{"compound": "YB3", "space_group": "Pmc21", "method": "DFT-r2SCAN", "calculated energy gap [eV]": 0.00}
{"compound": "ZrB3", "space_group": "#166", "method": "DFT-r2SCAN", "calculated energy gap [eV]": 0.00}